{"formula": "amorphous multicomponent oxide with In, Ga and Zn cations in a mole ratio of 1:3:6", "case": "Zn atom (bonded to 5 O; 3.65 Å from the defect) at interstitial H (charge -1; as a hydroxyl; nearest metals Ga at 2.3 Å, Zn at 2.4 Å, Zn at 2.7 Å, Zn at 2.8 Å and In at 3.0 Å)", "xc": "LAK on r²SCAN geometries", "remark": "such values missed their lab check; a learned potential made the glass; metals trap two of the electrons, and in HSE06 such forms are almost never as stable as charge +1", "⁶⁷Zn quadrupolar coupling constant C_Q [MHz]": 19.8}
{"formula": "amorphous InGaZnO4 of low density (5.24 g/cm³)", "case": "Zn atom (bonded to 4 O; 2.47 Å from the defect) at interstitial H (charge -1; as a hydroxyl; nearest metals Zn at 2.5 Å, In at 2.7 Å, In at 2.7 Å, Zn at 3.1 Å and In at 3.3 Å)", "xc": "HSE06 on r²SCAN geometries", "remark": "such values missed their lab check; a learned potential made the glass; it may ionize in a larger cell; metals trap two of the electrons, and in HSE06 such forms are almost never as stable as charge +1; includes a lasting rearrangement of the glass", "⁶⁷Zn quadrupolar coupling constant C_Q [MHz]": 16.6}
{"formula": "amorphous multicomponent oxide with In, Ga and Zn cations in a mole ratio of 5:1:3", "case": "Zn atom (neighbours O at 1.90, 1.94, 1.99 and 2.02 Å; nearest metal Zn at 2.95 Å; 2.53 Å from the defect) at interstitial H (charge +1; as a hydroxyl; nearest metals Ga at 2.4 Å, Zn at 2.5 Å, Zn at 2.6 Å, Zn at 3.1 Å and Ga at 3.2 Å)", "xc": "DFT (r2SCAN)", "remark": "such values missed their lab check; a learned potential made the glass; includes a lasting rearrangement of the glass; the sign means little, as η is near 1", "⁶⁷Zn quadrupolar coupling constant C_Q [MHz]": -18.5, "EFG tensor asymmetry": 0.98}
{"formula": "amorphous indium zinc oxide with an atomic In:Zn ratio of 1:3", "case": "Zn atom (bonded to 3 O and 1 H; to 4 O without the defect; 1.68 Å from the defect) at an O vacancy holding one H (charge +1; as H on metal; the missing O was bonded to 1 In and 3 Zn; nearest metals Zn at 1.9 Å, Zn at 1.9 Å, Zn at 2.5 Å, In at 2.7 Å and In at 3.3 Å)", "xc": "LAK on r²SCAN geometries", "remark": "such values missed their lab check; a learned potential made the glass; the structure isn't a minimum in HSE06", "⁶⁷Zn quadrupolar coupling constant C_Q [MHz]": 16.2}
{"formula": "amorphous multicomponent oxide with In, Ga and Zn cations in a mole ratio of 2:1:1", "case": "Zn atom (bonded to 4 O; to 5 O without the defect; 2.05 Å from the defect) at an O vacancy (charge 0; the missing O was bonded to 2 Ga and 1 Zn; nearest metals Ga at 1.4 Å, Ga at 1.5 Å, Zn at 2.1 Å, Ga at 2.8 Å and Ga at 3.7 Å)", "xc": "LAK on r²SCAN geometries", "remark": "such values missed their lab check; a learned potential made the glass", "⁶⁷Zn quadrupolar coupling constant C_Q [MHz]": -41.6}
{"formula": "amorphous Ga-Zn oxide (Ga:Zn = 5:1)", "case": "Zn atom (bonded to 4 O; 3.53 Å from the defect) at an O vacancy holding one H (charge -1; as H on metal; the missing O was bonded to 3 Ga; nearest metals Ga at 1.3 Å, Ga at 2.0 Å, Ga at 2.4 Å, Ga at 3.0 Å and Ga at 3.5 Å)", "xc": "DFT (r2SCAN)", "remark": "such values missed their lab check; a learned potential made the glass; metals trap two of the electrons, and in HSE06 such forms are almost never as stable as charge +1", "⁶⁷Zn quadrupolar coupling constant C_Q [MHz]": 21.8, "EFG tensor asymmetry": 0.87}
{"formula": "amorphous gallium zinc oxide with an atomic Ga:Zn ratio of 1:5", "case": "Zn atom (bonded to 4 O; 3.18 Å from the defect) at interstitial H (charge +1; as a hydroxyl; nearest metals Zn at 2.3 Å, Zn at 2.4 Å, Zn at 2.5 Å, Zn at 2.7 Å and Zn at 2.7 Å)", "xc": "LAK on r²SCAN geometries", "remark": "such values missed their lab check; a learned potential made the glass; includes a lasting rearrangement of the glass", "⁶⁷Zn quadrupolar coupling constant C_Q [MHz]": 16.2}
{"formula": "amorphous multicomponent oxide with In, Ga and Zn cations in a mole ratio of 1:1:4", "case": "Zn atom (bonded to 4 O at 1.89 to 2.32 Å), undefected host, quenched structure no. 4", "xc": "HSE06 on r²SCAN geometries", "remark": "such values missed their lab check; a learned potential made the glass", "⁶⁷Zn quadrupolar coupling constant C_Q [MHz]": 37.8}
{"formula": "amorphous gallium zinc oxide with an atomic Ga:Zn ratio of 1:2", "case": "Zn atom (bonded to 4 O; 2.48 Å from the defect) at an O vacancy holding two H (charge +2; as one H on metal and a hydroxyl; the missing O was bonded to 2 Ga and 1 Zn; nearest metals Ga at 1.8 Å, Ga at 1.9 Å, Zn at 2.3 Å, Zn at 2.7 Å and Zn at 3.6 Å)", "xc": "HSE06 on r²SCAN geometries", "remark": "such values missed their lab check; a learned potential made the glass; the sign means little, as η is near 1", "⁶⁷Zn quadrupolar coupling constant C_Q [MHz]": -20.2}
{"formula": "amorphous multicomponent oxide with In, Ga and Zn cations in a mole ratio of 1:1:2", "case": "Zn atom (bonded to 4 O at 1.93 to 2.04 Å) (the lower in coupling of 2 such), undefected host, quenched structure no. 4", "xc": "r²SCAN with semicore states", "remark": "such values missed their lab check; a learned potential made the glass", "⁶⁷Zn quadrupolar coupling constant C_Q [MHz]": -15.5}
{"formula": "amorphous Ga-Zn oxide (Ga:Zn = 1:1)", "case": "Zn atom (bonded to 3 O; to 4 O without the defect; 2.30 Å from the defect) at an O vacancy (charge 0; the missing O was bonded to 2 Ga and 2 Zn; nearest metals Ga at 1.4 Å, Ga at 1.6 Å, Zn at 2.3 Å, Zn at 2.8 Å and Zn at 2.9 Å)", "xc": "DFT (r2SCAN)", "remark": "such values missed their lab check; a learned potential made the glass", "⁶⁷Zn quadrupolar coupling constant C_Q [MHz]": 44.9, "EFG tensor asymmetry": 0.61}
{"formula": "amorphous indium zinc oxide with an atomic In:Zn ratio of 1:1", "case": "Zn atom (bonded to 4 O; 3.36 Å from the defect) at an O vacancy (charge 0; the missing O was bonded to 1 In and 3 Zn; nearest metals Zn at 1.5 Å, Zn at 1.7 Å, Zn at 1.7 Å, Zn at 2.7 Å and In at 3.0 Å)", "xc": "HSE06 on r²SCAN geometries", "remark": "such values missed their lab check; a learned potential made the glass; it may ionize in a larger cell; includes a lasting rearrangement of the glass; the sign means little, as η is near 1", "⁶⁷Zn quadrupolar coupling constant C_Q [MHz]": -18.3}